Computed values

| crystal | space group | system | method | remark | result |
|---|---|---|---|---|---|
| Y2TaNbO8 | C2 | neutral hydrogen interstitial (H_i), 24 atoms per supercell | LDA | - | net spin moment of the cell 1 μB; largest spin moment on one atom 0.644 μB |
| rocksalt tin(II) selenide | - | bismuth substitutional on tin (Bi_Sn), site fraction 1/16 | HSE | - | net spin moment of the cell 1 μB; largest spin moment on one atom 0.334 μB |
| Ca3PbF8 | Cmmm | oxygen substitutional on fluorine (O_F) (next to 3 Ca, 6 F and 1 Pb), site fraction 1/16 | optB88-vdW | - | net spin moment of the cell 1 μB; largest spin moment on one atom 0.527 μB |
| PI3 (phosphorus triiodide) | R-3 | neutral fluorine interstitial (F_i), 32 atoms per supercell | r2SCAN+rVV10 | - | net spin moment of the cell 1 μB; largest spin moment on one atom 0.162 μB |
| Si (silicon) | C2/m | neutral single vacancy (Va_Si) (site 2 of 4), 48 atoms per supercell | SCC-DFTB (tight binding) | - | net spin moment of the cell 0.000 μB; largest spin moment on one atom 0.000 μB |
| tetragonal YOCl | P4/nmm | Zr substituting for Y, 1 in 8 | r²SCAN | - | net spin moment of the cell 1 μB; largest spin moment on one atom 0.638 μB |
| BeBr2 (beryllium bromide) | P3121 | boron substitutional on beryllium (B_Be), site fraction 1/9 | GGA-PBE | - | net spin moment of the cell 1 μB; largest spin moment on one atom 0.394 μB |
| Cs2ClBr | R-3m | selenium substitutional on bromine (Se_Br), site fraction 1/7 | r²SCAN | - | net spin moment of the cell 1 μB; largest spin moment on one atom 0.819 μB |
| Ga4Te3Se | P3m1 | cadmium substitutional on gallium (Cd_Ga) (site 3 of 4), x_Cd = 6.25% | LDA | doubtful: a missing or small moment may come from starting with too little spin, or none | net spin moment of the cell 0.000 μB; largest spin moment on one atom 0.000 μB |
| LiMnNbO4 | P4322 | neutral Mn vacancy, 28-atom cell | r²SCAN | - | net spin moment of the cell 13 μB; largest spin moment on one atom 4.444 μB |
| zincblende zinc(II) sulfide | F-43m | neutral vacant zinc site (Va_Zn), 32 atoms per supercell | GGA-PBEsol | doubtful: the moment doesn't fit the electron count, so bands are partly filled on this k-mesh | net spin moment of the cell 0.879 μB; largest spin moment on one atom 0.084 μB |
| CdZnIn4O8 | F-43m | nitrogen substitutional on oxygen (N_O) (next to 3 In and 1 Zn), x_N = 12.5% | r²SCAN | - | net spin moment of the cell 1 μB |